DFT results

With Boltzmann equation in r2SCAN, we obtain for MgAl2SiAs4 [Cmcm] a proportion of κL due to wave-like phonon tunnelling at 300 K (Boltzmann equation, r2SCAN) of 1.30 %, a κL anisotropy (max/min) at 300 K from the r²SCAN phonon BTE of 1.60, a smallest eigenvalue of the κL tensor at 300 K (r2SCAN-BTE) of 9.72 W/(m·K), an average phonon linewidth-to-frequency ratio at 300 K from the Boltzmann transport equation with r2SCAN of 0.82 % and a κl,avg at T = 300 K (r²SCAN) of 12.0 W/(m·K). With Boltzmann equation in r2SCAN+rVV10, we obtain for MgSnN2 [Pna21] a proportion of κL due to wave-like phonon tunnelling at 300 K (Boltzmann equation, r2SCAN) of 0.21 %, a κL anisotropy (max/min) at 300 K from the r²SCAN phonon BTE of 1.17, a smallest eigenvalue of the κL tensor at 300 K (r2SCAN-BTE) of 41.98 W/(m·K), an average phonon linewidth-to-frequency ratio at 300 K from the Boltzmann transport equation with r2SCAN of 0.35 % and a direction-averaged lattice thermal conductivity κL at 300 K from dispersion-corrected r2SCAN of 45.0 W/(m·K).